Task: estimate the rev-vdW-DF2 result for IrCl3* → IrCl2* + Cl* on Ir(111) precovered with 4.8 C2H5/nm² (1.03 nm² cell) (remark: the layer rearranges into a higher form than its reference, and a lower one may exist).
Answer: transition-state Ir–Cl bond length for the bond being broken 2.74 Å, magnitude of the TS imaginary frequency with the slab atoms held fixed 68 cm^-1, net Bader charge of the adsorbate at the transition state -0.68 e and ZPE correction to Ea,fwd -0.02 eV